First-principles data

## interfacial Ti at coincident Ir(111)/TiN(001), one impurity atom per 1.02 nm², near-coincidence match of 16:11 surface cells, in-plane rotation 4.3°, misfit accommodated by straining TiN 3.6% and 0.3%
PBEsol results
remark: the same calculation in r2SCAN missed its lab check; an idealized interface, with no sites tried inside the TiN
Rice-Wang change in the work of separation per solute atom (negative if embrittling) (solute on the Ir fracture surface): -0.07 eV

## Mo (bcc) grain boundary (Σ3, twist, (110) plane) with Ca solute, 0.84 nm² per solute atom
r2SCAN results
remark: only its sign was checked against measurements
Rice-Wang change in the work of separation per solute atom (negative if embrittling) (solute at its most stable site on either fracture surface): -3.83 eV
change in the work of separation per area (solute at its most stable site on either fracture surface): -0.73 J/m²

## interfacial Ti in the Mo(110)/Si₃N₄(0001) coincidence interface (beta polymorph of Si₃N₄), one impurity atom per 1.05 nm², near-coincidence match of 15:2 surface cells, in-plane rotation 19.5°, misfit accommodated by straining Si₃N₄ 3.6% and 1.5%
r2SCAN results
remark: this method missed its lab check; an idealized interface, with no sites tried inside the Si3N4; the fracture surfaces are metastable; the parted face has a broken bond, near which the guest sits; includes a transfer of charge that parted faces wouldn't have
Rice-Wang change in the work of separation per solute atom (negative if embrittling) (solute on the Si3N4 fracture surface): -2.00 eV
change in the work of separation per area (solute on the Si3N4 fracture surface): -0.30 J/m²

## Pd at the Σ7 (0001) twist grain boundary in hcp Ru, 1.33 nm² per solute atom
PBEsol results
remark: only its sign in r2SCAN was checked against measurements
Rice-Wang change in the work of separation per solute atom (negative if embrittling) (solute at its most stable site on either fracture surface): -0.41 eV

## Ni at the Σ3 (112)[1-10] symmetric tilt grain boundary in fcc Rh, one solute atom per 0.71 nm²
r2SCAN results
remark: only its sign was checked against measurements
Rice-Wang change in the work of separation per solute atom (negative if embrittling) (solute left where the cleavage finds it): -0.09 eV
change in the work of separation per area (solute left where the cleavage finds it): -0.02 J/m²

## Cu (fcc) sigma-9 (114)[11̄0] symmetric tilt boundary containing Si, 1.08 nm² per solute atom
RPBE results
remark: only its sign in r2SCAN was checked against measurements
Rice-Wang change in the work of separation per solute atom (negative if embrittling) (solute left where the cleavage finds it): -0.07 eV